Simulation summary

Formula	Space group	System	Functional	Remark	Result	experiment
InRh<sub>2</sub>Zn	Fm-3m	-	r2SCAN+SOC	-	mean atomic volume 14.9 Å³/atom	-
F<sub>4</sub>MgSr	I4<sub>1</sub>/a	-	PET-MAD-S 1.6+D3(BJ) (machine-learned potential)	-	lowest zone-centre optic mode frequency (negative when imaginary) 54.30 1/cm	-
AgAuIn<sub>2</sub>Zr<sub>8</sub>	C2/m	-	HSE06 hybrid DFT	-	K<sub>0</sub> 98 GPa	-
Ga<sub>3</sub>Hf<sub>2</sub>Rh<sub>6</sub>Zr	Immm	-	SG4	-	ΔH<sub>f</sub> -0.93 eV/atom	-
Cd2SnSSe2	P3m1	-	LAK	-	direction-averaged hole mass m<sub>h</sub> (harmonic mean) 0.621 m_0	-
NiPtW	P4/nmm	-	PET-OMat-S (machine-learned potential)	-	lowest zone-centre optic mode frequency (negative when imaginary) 48.38 1/cm	-
CdMg<sub>3</sub>S<sub>8</sub>Zn<sub>4</sub>	P3m1	-	DFT (PBEsol)	-	mean atomic volume 21.1 Å³/atom	-
Pt2PdCu3	P4/mmm	-	DFT (PBEsol)	-	c<sub>33</sub> 222.8 GPa; c<sub>44</sub> 104.4 GPa; orientationally averaged unscreened plasma frequency 6.414 eV; intraband plasma frequency ω<sub>p</sub> (E ∥ ab) 6.667 eV; Drude plasma frequency for light polarized along c 5.877 eV; bulk resistivity × MFP, directional mean 7.620 10⁻¹⁶ Ω m²	-
AlAs<sub>2</sub>Ga<sub>2</sub>P	P3m1	(0001)-plane biaxial strain: +1.5%, cell clamped out of plane	r2SCAN meta-GGA	-	energy relative to the unstrained structure 5.774 meV per atom; half-trace of the in-plane stress tensor (compression negative) 2.817 GPa	-
Sc8Zr2ZnHg	I4/mmm	+1% uniaxial strain along [110]	r2SCAN meta-GGA	-	lowest zone-centre optic mode frequency (negative when imaginary) 59.48 1/cm	-
BeHg<sub>3</sub>S<sub>2</sub>Se<sub>2</sub>	Fmm2	-	DFT (PBEsol)	-	mean atomic volume 23.5 Å³/atom	-
CuLa<sub>2</sub>LiO<sub>2</sub>S<sub>2</sub>	P-4m2	ε<sub>biax</sub> = -1.6% in the (100) plane	evGW0@r2SCAN	-	theoretical bandgap 3.69 eV	-
wurtzite AsIn	-	uniaxial strain ε = -1.6% along [0001]	r2SCAN meta-GGA	-	energy relative to the unstrained structure 2.339 meV per atom; σ<sub>uniaxial</sub> (tensile > 0) -1.643 GPa	-
Al<sub>2</sub>BiLaO<sub>6</sub>	Imm2	+3% uniaxial deformation along [100], cell otherwise fixed	r2SCAN meta-GGA	-	lowest zone-centre optic mode frequency (negative when imaginary) 37.49 1/cm	-
Au<sub>2</sub>KNaTe<sub>2</sub>	Amm2	-	vdW-DF	-	theoretical bandgap 1.62 eV	-
Sc4CS2	Cmmm	on the lattice of Y4CS2	r2SCAN+SOC	-	theoretical bandgap 0.00 eV	-
Au<sub>3</sub>KNa<sub>2</sub>PSb	R3m	ε<sub>biax</sub> = +0.8% in the (0001) plane	MVS	-	theoretical min. direct gap 0.952 eV	-
Ag2GeS2Te	Cmc21	-	r2SCAN meta-GGA	-	direction-averaged hole mass m<sub>h</sub> (harmonic mean) 0.236 m_0; max. Γ phonon freq. (computed cell) 393.2 1/cm	-
InNTi<sub>3</sub>	Pm-3m	uniaxial strain ε = +3% along [001]	r2SCAN meta-GGA	-	lowest zone-centre optic mode frequency (negative when imaginary) 163.8 1/cm	-
HfN<sub>2</sub>OTi	I4mm	ε<sub>biax</sub> = +1.6% in the (110) plane	mTASK	-	theoretical bandgap 1.77 eV	-
CoNiGe2	Pmc21	-	HSE06 hybrid DFT	-	ΔH<sub>f</sub> -0.17 eV/atom	-
AlLa<sub>2</sub>Te	Cmcm	in the unit cell of La<sub>2</sub>InTe	HSE06 hybrid DFT	without LO-TO splitting	highest-frequency Γ mode without LO–TO splitting 257 1/cm	-
Au<sub>2</sub>CdSr	R-3m	in the unit cell of SrAu<sub>2</sub>In	DFT (PBEsol)	-	intrinsic resistivity at 300 K 11.4 μΩ·cm	-
CdHgMg<sub>2</sub>Te<sub>6</sub>Zn<sub>2</sub>	P2	-	vdW-DF-cx	-	theoretical min. direct gap 0.606 eV	-
CoNi<sub>3</sub>	Pm-3m	in the unit cell of Ni<sub>3</sub>Sn	PBEsol+SOC	-	magnetization M 0.98 Bohr magnetons per atom	unstrained Co0.25Ni0.75 (alloy, fcc, Fm-3m): saturation moment per atom 0.876 μB (298 K)
Al<sub>2</sub>As<sub>3</sub>Ga<sub>4</sub>P<sub>3</sub>	P3m1	-	HSE06 hybrid DFT	-	theoretical bandgap 1.82 eV	-
AuGaTi	F-43m	(001)-plane biaxial strain: -3.6%, cell clamped out of plane	MS2	-	energy relative to the unstrained structure 51.26 meV per atom; half-trace of the in-plane stress tensor (compression negative) -12.82 GPa	-
CdHg3Te4	Amm2	-	r2SCAN meta-GGA	-	first-shell Cd bond distance (max.) 2.842 Å	-
O<sub>3</sub>ScY	R3c	-	DFT (PBEsol)	-	mean atomic volume 12.7 Å³/atom	-
AgAu<sub>5</sub>Ca<sub>2</sub>Ga<sub>4</sub>	Immm	-	HSE06 hybrid DFT	-	mean atomic volume 19.7 Å³/atom	-
MgTa<sub>3</sub>	P4/mmm	-	HISS	without LO-TO splitting	highest-frequency Γ mode without LO–TO splitting 287 1/cm	-
Ga<sub>4</sub>PSb<sub>3</sub>	P-43m	-4.5% uniaxial deformation along [111], cell otherwise fixed	AM05+SOC	-	N(E) within ~0.2 eV of E<sub>F</sub> 0.034 states/eV per atom	-